Computed values

Calculations on MoNb2O8 (Cmm2, #35) with B3LYP yield a theoretical band gap Eg of 2.80 eV. With MACE-MPA-0 (machine-learned potential), we obtain for Cd2Ge3O8 (C2/m, #12) a lowest optical-branch frequency at the BZ center (negative for an imaginary mode) of 114.8 1/cm. Calculations on V2MoCoIr2Si3 (Amm2) with MACE-MPA-0 (machine-learned potential) yield a V/N of 13.2 A^3/atom. With SevenNet-l3i5 (machine-learned potential), we obtain for ordered MnSe0.5Te0.5 (Pmmn, #59) (remark: not the ground state) a V/N of 22.0 A^3/atom. Calculations on MgIn2SiO6 (R-3) with DFT-r2SCAN yield a theoretical minimum direct band gap of 2.827 eV. Calculations on S12WY6 (R-3, #148) (-1.6% biaxial strain in the (0001) plane) with GLLB-SC yield a mh* (harmonic average over directions) of 0.664 mₑ. Calculations on sodium hydride (P63/mmc, #194) with DFT-HSE06 yield a theoretical band gap Eg of 4.29 eV. Calculations on BaBi4Ga2MgSr (Cm, #8) with DFT-PBEsol yield a V/N of 29.8 A^3/atom. Calculations on CaCoFeGe2 (I-4m2, #119) with PBEsol+DMFT yield a largest paramagnetic-state d-shell local moment at long times of 0.528 Bohr magnetons, a highest instantaneous on-site magnetic moment of the d electrons of 1.806 Bohr magnetons and a ratio of the quasiparticle effective mass to the band mass of 1.511. Calculations on B2Fe5Ga (I4/mcm, #140) with SevenNet-l3i5 (machine-learned potential) yield a lowest optical-branch frequency at the BZ center (negative for an imaginary mode) of 110.5 1/cm. With vdW-DF-C09, we obtain for Ir7Mo (P-6m2, #187) (remark: doubtful: it includes the strain energy of another functional's geometry) a ΔEf of -0.13 eV per atom. With r2SCANh, we obtain for Na2Pt4SeS5 (Cm) a theoretical band gap Eg of 1.74 eV.